amorphous SiO2 slab terminated with OH at an areal density of 4.1 nm⁻², etch step (*O)2SiF2 + HCl(g) + NH3(g) → (*O)SiClF2 + *OH + NH3(g) (HCl breaking the Si-O back bond, with NH3 as the proton's relay; once the site has reacted with 1 HF), at the Si that starts bonded to F at 1.57, F at 1.58, O at 1.60 and O at 1.61 Å, whose 1.61 Å bond breaks, 1.45 nm² cell
functional: r2SCAN+rVV10
remark: this method missed its lab check on barriers; a higher saddle may lie on the way; one patch of a glass that a learned potential made; one site of one small amorphous model; the saddle covers only a later part of the step; the surface is metastable, as it has a lower form
relative TS energy (separated reactants = 0): -0.70 eV

a-GeSe, reaction Ge-Se + CH3OH → Ge-OCH3 + H-Se of one molecule with one Ge-Se bond, mean over 3 typical bonds
functional: r2SCAN+rVV10
remark: barely checked against measurements; a learned potential made the glass; probably about 0.2 eV too low, to judge by coupled cluster on molecules; many such bonds gave no path; at some sites a higher saddle may lie on the way; at some sites it includes a lasting rearrangement of the glass
transition-state energy relative to the gas-phase molecule and pristine glass: 2.30 eV

a-Y2Si2O7, reaction Y-O + NH3 → Y-NH2 + H-O of one molecule with one Y-O bond, lowest found in a search over such bonds
functional: r2SCAN on r2SCAN+rVV10 geometries
remark: barely checked against measurements; a learned potential made the glass; probably about 0.2 eV too low, to judge by coupled cluster on molecules; the search is unsure in glasses with a metal; the attacked bond doesn't fully break
transition-state energy relative to the gas-phase molecule and pristine glass: 0.21 eV

a-GeS2, reaction Ge-S + H2S → Ge-SH + H-S of one molecule with one Ge-S bond, at one 2.14 Å bond picked for a low transition state, with the attacked Ge bonded to 3 S, and the leaving S to 2 Ge at an angle of 100° to the bond
functional: rev-vdW-DF2 on r2SCAN+rVV10 geometries
remark: barely checked against measurements; a learned potential made the glass; probably about 0.2 eV too low, to judge by coupled cluster on molecules; the attacked bond doesn't fully break
transition-state energy relative to the gas-phase molecule and pristine glass: -0.21 eV
energy barrier relative to the most stable pre-reaction complex at the bond: 0.80 eV

amorphous Si:H at 10 at.% H concentration (cell composition H12Si108), reaction Si-H + NH3 → Si-NH2 + H2 of one molecule with one Si-H bond, mean over 3 typical bonds
functional: rev-vdW-DF2 on r2SCAN+rVV10 geometries
remark: barely checked against measurements; a learned potential made the glass; some cells of the glass have a lower form; probably about 0.2 eV too low, to judge by coupled cluster on molecules
transition-state energy relative to the gas-phase molecule and pristine glass: 1.19 eV

amorphous InGaZnO4, reaction Zn-O + NH3 → Zn-NH2 + H-O of one molecule with one Zn-O bond, at one 1.97 Å bond picked as typical, with the attacked Zn bonded to 5 O, and the leaving O to 1 Zn and 3 In at angles of 92°, 115° and 139° to the bond
functional: r2SCAN on r2SCAN+rVV10 geometries
remark: barely checked against measurements; a learned potential made the glass; other bonds change too; probably about 0.2 eV too low, to judge by coupled cluster on molecules; the search is unsure in glasses with a metal; the attacked bond doesn't fully break
transition-state energy relative to the gas-phase molecule and pristine glass: 2.08 eV

a-ZrSiO4, reaction Si-O + NH3 → Si-NH2 + H-O of one molecule with one Si-O bond, mean over 3 typical bonds
functional: r2SCAN+rVV10
remark: barely checked against measurements; a learned potential made the glass; probably about 0.2 eV too low, to judge by coupled cluster on molecules; the search is unsure in glasses with a metal; at some sites a higher saddle may lie on the way
transition-state energy relative to the gas-phase molecule and pristine glass: 2.06 eV

NH2/NH-terminated β-Si3N4(0001) (6.0 NH2/nm², 6.0 NH/nm²), etch step (*N)2(*NH)Si(SH) + HCl(g) → (*N)2(*NH)SiCl + H2S(g) (HCl replacing SH), 1.50 nm² cell
functional: HSE06-D3(BJ)//r2SCAN+rVV10 with a ωB97M-V cluster correction
remark: r2SCAN+rVV10 missed its lab check on barriers; a higher saddle may lie on the way; a lower path may exist; the saddle may be that of another motion
relative TS energy (separated reactants = 0): 1.44 eV
reverse activation energy relative to the adsorbed products: 2.09 eV

amorphous HfSiO4, reaction Si-O + NH3 → Si-NH2 + H-O of one molecule with one Si-O bond, mean over 3 typical bonds
functional: rev-vdW-DF2 on r2SCAN+rVV10 geometries
remark: barely checked against measurements; a learned potential made the glass; probably about 0.2 eV too low, to judge by coupled cluster on molecules; the search is unsure in glasses with a metal; at some sites the attacked bond doesn't fully break; the search may have missed a lower form; at some sites a higher saddle may lie on the way
transition-state energy relative to the gas-phase molecule and pristine glass: 1.58 eV

amorphous SiO_x (x = 1.5) in a supercell of composition Si44O66, reaction Si-Si + HCl → Si-Cl + H-Si of one molecule with one Si-Si bond, mean over 3 typical bonds
functional: rev-vdW-DF2 on r2SCAN+rVV10 geometries
remark: barely checked against measurements; the glass is a bond-switching model; probably about 0.2 eV too low, to judge by coupled cluster on molecules; many such bonds gave no path
transition-state energy relative to the gas-phase molecule and pristine glass: 1.69 eV
energy barrier relative to the most stable pre-reaction complex at the bond: 1.54 eV

amorphous SiC:H dielectric whose H atomic fraction is 42% (represented by Si40C44H60), reaction Si-CH3 + H2S → Si-SH + CH4 of one molecule with one Si-CH3 bond, at one 1.89 Å bond picked as typical, with the attacked Si bonded to 4 C, and the leaving C to 3 H and 1 Si at angles of 111°, 111° and 112° to the bond
functional: r2SCAN on r2SCAN+rVV10 geometries
remark: barely checked against measurements; the glass is a bond-switching model; probably about 0.2 eV too low, to judge by coupled cluster on molecules
transition-state energy relative to the gas-phase molecule and pristine glass: 2.85 eV
energy barrier relative to the most stable pre-reaction complex at the bond: 1.66 eV

amorphous GeSe2, reaction Ge-Se + NH3 → Ge-NH2 + H-Se of one molecule with one Ge-Se bond, mean over 3 typical bonds
functional: rev-vdW-DF2 on r2SCAN+rVV10 geometries
remark: barely checked against measurements; a learned potential made the glass; probably about 0.2 eV too low, to judge by coupled cluster on molecules; a higher saddle may lie on the way; at some sites a higher saddle may lie on the way
transition-state energy relative to the gas-phase molecule and pristine glass: 1.15 eV
energy barrier relative to the most stable pre-reaction complex at the bond: 1.24 eV

borophosphosilicate glass with three B and two P to 14 Si (modelled as Si28B6P4O75), reaction Si-O + HCl → Si-Cl + H-O of one molecule with one Si-O bond, at one 1.61 Å bond picked as typical, with the attacked Si bonded to 4 O, and the leaving O to 2 Si at an angle of 150° to the bond
functional: r2SCAN on r2SCAN+rVV10 geometries
remark: barely checked against measurements; the glass is a bond-switching model; probably about 0.2 eV too low, to judge by coupled cluster on molecules
transition-state energy relative to the gas-phase molecule and pristine glass: 1.86 eV
energy barrier relative to the most stable pre-reaction complex at the bond: 1.97 eV

Si30C10O55H30 model of organosilicate glass (SiCOH) with a methyl-to-silicon ratio of 1:3, reaction Si-CH3 + H2S → Si-SH + CH4 of one molecule with one Si-CH3 bond, at one 1.84 Å bond picked for a low transition state, with the attacked Si bonded to 3 O and 1 C, and the leaving C to 3 H and 1 Si at angles of 109°, 111° and 112° to the bond
functional: PBE0-D3(BJ) on r2SCAN+rVV10 geometries
remark: barely checked against measurements; the glass is a bond-switching model; probably about 0.2 eV too low, to judge by coupled cluster on molecules
transition-state energy relative to the gas-phase molecule and pristine glass: 2.02 eV
energy barrier relative to the most stable pre-reaction complex at the bond: 2.50 eV

clean InN(0001) 2x2, In adatom model, reaction C3H8(g) → CH(CH3)2* + H* (dissociative adsorption; CH(CH3)2 goes to the In adatom and H to the In rest atom) at an adatom and the nearest rest atom (bare In and bare In), 1.30 nm² cell
functional: RPBE//r2SCAN+rVV10
remark: r2SCAN+rVV10 missed its lab check on barriers; its electronic state is in doubt; the path was followed in a higher electronic state
saddle-point energy relative to the separated reactants: 2.03 eV

a-GeO2, reaction Ge-O + CH3OH → Ge-OCH3 + H-O of one molecule with one Ge-O bond, at one 1.76 Å bond picked as typical, with the attacked Ge bonded to 4 O, and the leaving O to 2 Ge at an angle of 126° to the bond
functional: rev-vdW-DF2 on r2SCAN+rVV10 geometries
remark: barely checked against measurements; a learned potential made the glass; probably about 0.2 eV too low, to judge by coupled cluster on molecules; the attacked bond doesn't fully break
transition-state energy relative to the gas-phase molecule and pristine glass: 0.93 eV
energy barrier relative to the most stable pre-reaction complex at the bond: 1.45 eV

amorphous Si2N2O surface with 1.7 NH2/nm², 3.4 OH/nm² and 3.4 NH/nm², etch step (*NH)(*O)SiF2 + HF(g) + HF(g) → (*NH)SiF3 + *OH + HF(g) (HF breaking the Si-O back bond, with a second HF as the proton's relay; once the site has reacted with 1 HF), at the Si that starts bonded to F at 1.58, F at 1.60, O at 1.62 and N at 1.68 Å, whose 1.62 Å bond breaks, 1.18 nm² cell
functional: RPBE//r2SCAN+rVV10
remark: r2SCAN+rVV10 missed its lab check on barriers; a higher saddle may lie on the way; its edge-sharing tetrahedra may be unusually reactive; one patch of a glass that a learned potential made; one site of one small amorphous model; the saddle covers only a later part of the step; the surface is metastable, as it has a lower form
relative TS energy (separated reactants = 0): 0.90 eV

silicon-rich amorphous SiN:H containing 13 at.% hydrogen (modeled as Si52N56H16), reaction Si-N + HBr → Si-Br + H-N of one molecule with one Si-N bond, at one 1.75 Å bond picked as typical, with the attacked Si bonded to 1 H and 3 N, and the leaving N to 3 Si at angles of 108° and 133° to the bond
functional: r2SCAN on r2SCAN+rVV10 geometries
remark: barely checked against measurements; the glass is a bond-switching model; probably about 0.2 eV too low, to judge by coupled cluster on molecules; the highest of 2 saddles
transition-state energy relative to the gas-phase molecule and pristine glass: 2.69 eV
energy barrier relative to the most stable pre-reaction complex at the bond: 0.52 eV

wurtzite ZnO(10-10) surface, hydroxylated to 3.0 terminal OH nm⁻² and 3.0 bridging OH nm⁻², with 3.0 H2O nm⁻², reaction O-H* + InMe3 → O-InMe2* + CH4 (first ligand exchange), 1.34 nm² cell
functional: RPBE//r2SCAN+rVV10
remark: r2SCAN+rVV10 missed its lab check on barriers
saddle-point energy relative to the separated reactants: 0.66 eV
reverse activation energy from the adsorbed products: 1.83 eV

a-CaMgSi2O6, reaction Ca-O + NH3 → Ca-NH2 + H-O of one molecule with one Ca-O bond, at one 2.31 Å bond picked for a low transition state and for a low product, with the attacked Ca bonded to 6 O, and the leaving O to 1 Si and 2 Ca at angles of 108° and 132° to the bond
functional: PBE0-D3(BJ) on r2SCAN+rVV10 geometries
remark: barely checked against measurements; a learned potential made the glass; other bonds change too; probably about 0.2 eV too low, to judge by coupled cluster on molecules; the search is unsure in glasses with a metal; the attacked bond doesn't fully break
transition-state energy relative to the gas-phase molecule and pristine glass: 0.57 eV

a-As2Se3, reaction Se-Se + HCl → Se-Cl + H-Se of one molecule with one Se-Se bond, at one 2.36 Å bond picked for a low transition state, with the attacked Se bonded to 1 Se and 1 As, and the leaving Se to 1 Se and 1 As at an angle of 99° to the bond
functional: PBE0-D3(BJ) on r2SCAN+rVV10 geometries
remark: barely checked against measurements; a learned potential made the glass; other bonds change too; probably about 0.2 eV too low, to judge by coupled cluster on molecules; the highest of 2 saddles; a higher saddle may lie on the way
transition-state energy relative to the gas-phase molecule and pristine glass: 1.01 eV
energy barrier relative to the most stable pre-reaction complex at the bond: 0.90 eV

a-ZnSnO3, reaction Sn-O + NH3 → Sn-NH2 + H-O of one molecule with one Sn-O bond, lowest found in a search over such bonds
functional: rev-vdW-DF2 on r2SCAN+rVV10 geometries
remark: barely checked against measurements; a learned potential made the glass; probably about 0.2 eV too low, to judge by coupled cluster on molecules; the search is unsure in glasses with a metal; the attacked bond doesn't fully break; includes a lasting rearrangement of the glass; a higher saddle may lie on the way
transition-state energy relative to the gas-phase molecule and pristine glass: 1.24 eV

a-SrTiO3, reaction Ti-O + NH3 → Ti-NH2 + H-O of one molecule with one Ti-O bond, mean over 3 typical bonds
functional: PBE0-D3(BJ) on r2SCAN+rVV10 geometries
remark: barely checked against measurements; a learned potential made the glass; probably about 0.2 eV too low, to judge by coupled cluster on molecules; the search is unsure in glasses with a metal; at some sites the attacked bond doesn't fully break
transition-state energy relative to the gas-phase molecule and pristine glass: 1.78 eV

OSG (SiCOH) with one methyl group per Si atom (modeled as Si22C22O33H66), reaction Si-CH3 + CH3OH → Si-OCH3 + CH4 of one molecule with one Si-CH3 bond, at one 1.86 Å bond picked as typical, with the attacked Si bonded to 2 O and 2 C, and the leaving C to 3 H and 1 Si at angles of 110°, 111° and 112° to the bond
functional: r2SCAN on r2SCAN+rVV10 geometries
remark: barely checked against measurements; the glass is a bond-switching model; probably about 0.2 eV too low, to judge by coupled cluster on molecules
transition-state energy relative to the gas-phase molecule and pristine glass: 2.24 eV
energy barrier relative to the most stable pre-reaction complex at the bond: 2.21 eV

amorphous Si46N32C26H28 (SiCN:H, [H] = 21 at.%), reaction Si-C + HCl → Si-Cl + H-C of one molecule with one Si-C bond, lowest found in a search over such bonds
functional: r2SCAN on r2SCAN+rVV10 geometries
remark: barely checked against measurements; the glass is a bond-switching model; this glass's gap and easiest reactions may be those of defects; probably about 0.2 eV too low, to judge by coupled cluster on molecules; the molecule may have easier ways to react
transition-state energy relative to the gas-phase molecule and pristine glass: 0.75 eV

a-Nb2O5, reaction Nb-O + CH3OH → Nb-OCH3 + H-O of one molecule with one Nb-O bond, mean over 3 typical bonds
functional: r2SCAN on r2SCAN+rVV10 geometries
remark: barely checked against measurements; a learned potential made the glass; probably about 0.2 eV too low, to judge by coupled cluster on molecules; the search is unsure in glasses with a metal; at some sites the attacked bond doesn't fully break; the search may have missed a lower form; at some sites it includes a lasting rearrangement of the glass
transition-state energy relative to the gas-phase molecule and pristine glass: 1.52 eV

amorphous silicon oxycarbide with 9% C and no H (modelled as Si42C10O64), reaction Si-C + HBr → Si-Br + H-C of one molecule with one Si-C bond, at one 1.88 Å bond picked for a low transition state, with the attacked Si bonded to 2 O and 2 C, and the leaving C to 4 Si at angles of 87°, 109° and 139° to the bond
functional: r2SCAN on r2SCAN+rVV10 geometries
remark: barely checked against measurements; the glass is a bond-switching model; probably about 0.2 eV too low, to judge by coupled cluster on molecules
transition-state energy relative to the gas-phase molecule and pristine glass: 1.64 eV
energy barrier relative to the most stable pre-reaction complex at the bond: 1.81 eV